DFT results

PBEsol gives Mg5AsP7 (Cm) (remark: without LO-TO splitting) a highest optical phonon frequency at Γ of 496 1/cm. r2SCAN predicts that TiNiSi (P63mc) has a DOS within ~0.2 eV of EF of 0.294 states/eV per atom. r2SCAN predicts that In3GaAlAs5 (R3m) has a lattice parameter along the a axis of 4.196 angstrom, a c of 51.48 angstrom, a crystallographic density Dx of 5.177 g cm⁻³ and an average nearest-neighbor distance ⟨dNN⟩ of 2.528 angstrom. PBEsol+SOC predicts that Rb4RhO4 (C2/m) has a maximum site-projected spin moment of 1.525 Bohr magnetons and a maximum on-site orbital magnetic moment (absolute value) of 0.086 Bohr magnetons. r2SCAN gives ZnInGaSnN4 (Pm) a crystallographic density Dx of 6.541 g cm⁻³, an average nearest-neighbor distance ⟨dNN⟩ of 2.000 angstrom, a lattice parameter along the a axis of 4.731 angstrom, a unit cell dimension b of 3.366 angstrom, a c of 6.771 angstrom and a lattice angle β of the conventional cell of 90.06 °. PET-MAD-S 1.6 (machine-learned potential) predicts that Au2SnSTe2 (P3m1) (on the lattice of In2SnSTe2) (remark: doubtful: a control may not isolate what it is meant to, or may not be quite as described) has a lowest Γ-point phonon frequency excluding acoustic modes (imaginary reported as negative) of -54.39 1/cm. PBEsol gives SnSi7 (P3m1) (-2.4% strain applied along the [1-100] axis) a volume of 21.3 Å³/atom. optB88-vdW predicts that CrFeB2 (Amm2) has a DOS within ~0.2 eV of EF of 0.646 states/eV per atom, a mean Fermi speed of 2.637 10⁵ m/s, a near-EF spin polarization of -5.29 % and a maximum site-projected spin moment of 1.584 Bohr magnetons.